First-principles data

* HgSbAs (space group R3m, #160): r2SCAN+rVV10 E_f 0.07 eV/atom
* BaCa8Ga9Ta3Si6O42 (space group C2): r2SCANh E_f -2.93 eV/atom
* Ta2V3Si (space group P63/mmc, #194): r2SCAN meta-GGA E_f -0.37 eV/atom
* BiGa(BO3)2 (space group R-3c): r2SCAN meta-GGA E_f -2.15 eV/atom